Simulation summary

| compound | space group | method | total magnetic moment allowing for noncollinear order [μB per formula unit] |
|---|---|---|---|
| CuFeIn2O5 | P-6m2 | r2SCAN+U, by a search for non-collinear orders | 0.00 |
| Cu4FeGa3Rh2O11 | P3m1 | r2SCAN+U, by a search for non-collinear orders | 0.00 |
| Mg4MnBi2Te2 | P3m1 | r2SCAN+rVV10, by a search for non-collinear orders | 0.00 |
| FeMoO4 (ferrous molybdate) | Cmmm, orthorhombic | r2SCAN+U, by a search for non-collinear orders | 0.00 |
| CuMnSc2O5 | P-6m2, hexagonal | r2SCAN+U, by a search for non-collinear orders | 0.00 |
| Cu3FeRh4O9 | P-6m2 | r2SCAN+U, by a search for non-collinear orders | 0.00 |
| FeO(OH) | R3m | r2SCAN+U+rVV10, by a search for non-collinear orders | 0.00 |
| Mn5PtAs2 | P-4m2, tetragonal | r2SCAN+rVV10, by a search for non-collinear orders | 0.00 |